Calculated properties

Cl5CsLiPu (space group C2/c) | r2SCAN+rVV10 | effective density of valence states at 300 K 1.3e+21 per cm³ | distance to the next valence band of its spin 0.00 eV | distance to the valence top of the other spin 2.53 eV
In3K3O8Rh (space group R-3m) | r2SCAN | effective density of valence states at 300 K 2.8e+20 per cm³ | distance to the next valence band of its spin 0.00 eV | distance to the valence top of the other spin 0.21 eV
Gd5O12V2 (space group C2) | r2SCAN+U | effective density of valence states at 300 K 1.9e+20 per cm³ | distance to the next valence band of its spin 1.00 eV | distance to the valence top of the other spin 1.03 eV
Fe(SeO3)2 (space group P21/c) | r2SCAN+U | effective density of valence states at 300 K 5.7e+19 per cm³ | distance to the next valence band of its spin 0.27 eV | distance to the valence top of the other spin 0.47 eV
C4H4Br2CuN8O6 (space group P21/c) | r2SCAN+rVV10 | effective density of valence states at 300 K 3.5e+20 per cm³ | distance to the next valence band of its spin 0.00 eV | distance to the valence top of the other spin 0.30 eV
Br2Cl4K2V (space group I4/m) | r2SCAN+U+rVV10 | effective density of valence states at 300 K 7.2e+19 per cm³ | distance to the next valence band of its spin 0.36 eV | distance to the valence top of the other spin 0.20 eV
Br4F2PuRb2 (space group C2/m) | r2SCAN+rVV10 | effective density of valence states at 300 K 2.3e+19 per cm³ | distance to the next valence band of its spin 0.14 eV | distance to the valence top of the other spin 0.38 eV
MnUF6·3H2O (space group C2/c) | r2SCAN+U | effective density of valence states at 300 K 9.7e+20 per cm³ | distance to the next valence band of its spin 0.00 eV | distance to the valence top of the other spin 2.68 eV
Br6CsLiPu (space group P-31c) | r2SCAN+rVV10 | effective density of valence states at 300 K 1.5e+20 per cm³ | distance to the next valence band of its spin 0.00 eV | distance to the valence top of the other spin 0.43 eV
RbPuO(AsO4) (space group C2/c) | r2SCAN | effective density of valence states at 300 K 7.9e+20 per cm³ | distance to the next valence band of its spin 0.20 eV | distance to the valence top of the other spin 1.66 eV
CoCrNiO4 (space group P41) | r2SCAN+U | effective density of valence states at 300 K 4.5e+20 per cm³ | distance to the next valence band of its spin 0.00 eV | distance to the valence top of the other spin 0.65 eV
Li4Mn3O7 (space group P-1) | r2SCAN+U | effective density of valence states at 300 K 7.4e+20 per cm³ | distance to the next valence band of its spin 0.00 eV | distance to the valence top of the other spin 0.00 eV